Crystal	Space group	System	Method	Result
MoFe₂B₄	Immm, No. 71	-2% biaxial strain in the (001) plane	r2SCAN meta-GGA	largest Mo–ligand distance in the first coordination shell 2.448 Å; lattice strain perpendicular to the (001) planes 1.206 %
MoCo₅Pt₆	Immm, No. 71	at 6 GPa	DFT (PBEsol)	largest Mo–ligand distance in the first coordination shell 2.656 Å; ΔV/V -2.166 %
Ta2TiMoSi4	Pmm2	+0.5% uniaxial strain along [010]	r2SCAN meta-GGA	largest Mo–ligand distance in the first coordination shell 2.588 Å; mean transverse strain ε_trans -0.227 %
Ti2HfMoC4	C2/m	-0.75% biaxial strain in the (001) plane	r2SCAN meta-GGA	largest Mo–ligand distance in the first coordination shell 2.196 Å; lattice strain perpendicular to the (001) planes 0.387 %
W3MoO12	Pmm2	-0.5% biaxial strain in the (010) plane	r2SCAN meta-GGA	largest Mo–ligand distance in the first coordination shell 1.892 Å; lattice strain perpendicular to the (010) planes 0.405 %
Mo₃S₄Se₂	Cm, No. 8	+3% biaxial strain in the (001) plane	HSE06+D3	largest Mo–ligand distance in the first coordination shell 2.518 Å; lattice strain perpendicular to the (001) planes -2.822 %
W5Mo7	P2/m	-1% biaxial strain in the (001) plane	r2SCAN meta-GGA	largest Mo–ligand distance in the first coordination shell 2.763 Å; lattice strain perpendicular to the (001) planes 0.926 %
W₃Mo₄	Fmm2, No. 42	-	r2SCAN meta-GGA	largest Mo–ligand distance in the first coordination shell 2.743 Å